First-principles data

Compound; Symmetry; Method; Result
LiMn2AgAs2; P4/nmm; HSE; V/N 19.4 Å³/atom
C3S2Cl4; Cmcm; r2SCAN+D4; enthalpy of formation -0.05 eV per atom